Calculated properties

Calculations on orthorhombic Ir2GeAs (No. 26) with r²SCAN yield a 450 nm reflectance of 48 %, a 550 nm reflectance of 46 %, a 633 nm reflectance of 47 % and a 650 nm reflectance of 47 %. With r2SCAN+rVV10, we obtain for monoclinic Cs2ZrCl8 (No. 12) an electron effective mass m* along a direction tilted 15° from the reciprocal axis a* of 0.48 m_0. Calculations on orthorhombic LaRh3Ge2 (No. 74) with r²SCAN yield a ħω_p of 2.46 eV, a root-mean-square Fermi velocity of 5.29 ×10⁵ m/s, a ρλ of 45.1 ×10⁻¹⁶ Ω m², a smallest principal plasma frequency of 1.80 eV, a largest intraband plasma frequency of 3.16 eV and a ρ0λ along the best axis of 31.8 ×10⁻¹⁶ Ω m². With r²SCAN, we obtain for K2CaZr3O8 (R3m) a minimum Zr–O interatomic distance of 2.10 Å, a minimum Ca–O interatomic distance of 2.23 Å and a minimum K–O interatomic distance of 2.58 Å. Calculations on tetragonal ordered Rb0.5K0.5MgBi (No. 99) with r2SCAN+rVV10 shifted to the HSE06 gap yield a zero-frequency electronic refractive index of 2.96, an ε∞ of 8.77, a refractive index at 589 nm of 3.57, a static electronic birefringence of 0.129, a Δn(589 nm) of 0.110 and an E_onset (direct absorption, α = 1/μm) of 1.09 eV. Calculations on monoclinic Rb2SrUSe4 (No. 10) with r2SCAN+rVV10 yield an electron effective mass of 3.00 m_0. With HSE06, we obtain for Tl2UCl4F2 (C2/m) a calculated bandgap of 3.62 eV. With r²SCAN, we obtain for hexagonal Sc2Ga (No. 194) a 450 nm reflectance of 40 %, a 550 nm reflectance of 46 %, a 633 nm reflectance of 50 % and a 650 nm reflectance of 51 %. Calculations on Rb3PmSb2Te6 (C2/m) with r2SCAN+rVV10 shifted to the HSE06 gap yield a n(589 nm, E ⊥ ab) of 3.43, a refractive index along the a axis at 589 nm of 5.66 and a refractive index nb at 589 nm of 5.70. With r2SCAN+U+rVV10, we obtain for monoclinic NiSb2F8·6H2O (No. 14) a magnitude of the spin contribution to the nickel magnetic moment in the presence of SOC of 1.74 μ_B and a total spin magnetic moment with spin-orbit coupling of 2.00 μB per formula unit. Calculations on orthorhombic NbRhIrPt (No. 47) with r²SCAN yield a ħω_p of 4.92 eV, a root-mean-square Fermi velocity of 4.57 ×10⁵ m/s, a ρλ of 10.4 ×10⁻¹⁶ Ω m², a smallest principal plasma frequency of 4.74 eV, a largest intraband plasma frequency of 5.08 eV and a ρ0λ along the best axis of 9.65 ×10⁻¹⁶ Ω m². With r2SCAN shifted to the HSE06 gap, we obtain for monoclinic strontium tellurate (No. 15) a zero-frequency electronic refractive index of 1.85, an ε∞ of 3.43, a refractive index at 589 nm of 1.89, a static electronic birefringence of 0.066, a Δn(589 nm) of 0.074 and an Abbe value of 32. Calculations on Sn2TeS (Pmc21) with r2SCAN+rVV10 shifted to the HSE06 gap yield a zero-frequency electronic refractive index of 4.12, an ε∞ of 17.0, a refractive index at 589 nm of 5.35, a static electronic birefringence of 0.171, a Δn(589 nm) of 1.625 and an E_onset (direct absorption, α = 1/μm) of 1.36 eV. Calculations on orthorhombic KVO2(IO3)2·H2O (No. 19) with HSE06 yield a calculated bandgap of 4.49 eV. Calculations on monoclinic CsRb2NpBr8 (No. 10) with r2SCAN+rVV10 yield a heat of formation of -1.65 eV per atom. With HSE06, we obtain for monoclinic cerium(IV) bromide (No. 13) a calculated direct gap Eg^dir of 2.20 eV, a calculated electronic band gap Eg with SOC included of 2.01 eV and a calculated smallest direct gap including spin–orbit coupling (SOC) of 2.01 eV. With r2SCAN+rVV10, we obtain for TlYGeS4 (P21/m) a mean net atomic charge of Tl from Bader analysis of 0.71 e, a mean net atomic charge of Y from Bader analysis of 2.05 e, a mean net atomic charge of Ge from Bader analysis of 1.39 e and a mean net atomic charge of S from Bader analysis of -1.04 e. Calculations on monoclinic ordered Ba0.5Ca0.5Sb2 (No. 6) with r2SCAN+rVV10 yield a mean atomic volume of 32.2 Å3/atom. With HSE06, we obtain for monoclinic TlMnSbS3 (No. 11) a calculated bandgap of 1.94 eV. With r²SCAN, we obtain for tetragonal TlEuMo2O8 (No. 126) a heat of formation of -2.29 eV per atom. Calculations on rhombohedral YAgS2 (No. 166) with r2SCAN+rVV10 yield a mean Ag Bader volume of 30.5 Å3, a mean Y Bader volume of 14.4 Å3 and a mean S Bader volume of 30.5 Å3. Calculations on orthorhombic Y6SnSi2 (No. 71) with r²SCAN yield a net magnetic moment μ of 0.02 μB/atom. With r²SCAN, we obtain for monoclinic TiRhCu (No. 15) an ε2^inter(3 eV) of 22 and an ε2^inter(5 eV) of 11. With r2SCAN+rVV10, we obtain for orthorhombic TaNi2Te2 (No. 62) an ε2^inter(3 eV) of 15 and an ε2^inter(5 eV) of 8.6.